First-principles data

TiI₄ adsorbed on silanol-terminated α-quartz SiO₂(0001), 9.7 geminal Si–OH nm⁻² (molecularly adsorbed at 0.70 per nm²) was studied in HSE06-D3//r2SCAN+rVV10 (remark: the same calculation in r2SCAN+rVV10 missed its lab check), where its E_ads (negative for stable adsorption) equals -0.80 eV.
Within scalar-relativistic PBE0, the isolated neutral Mn–Re diatomic system (lowest state found, referenced to the free atoms) (remark: not checked against measurements) is found to have a two-body interaction energy at 0.3 Å separation of 10304.2 eV, a two-body interaction energy at 0.35 Å separation of 6842.5 eV, a two-body interaction energy at 0.4 Å separation of 4636.1 eV, a two-body interaction energy at 0.45 Å separation of 3228.4 eV, a two-body interaction energy at 0.5 Å separation of 2311.6 eV and a two-body interaction energy at 0.6 Å separation of 1250.2 eV.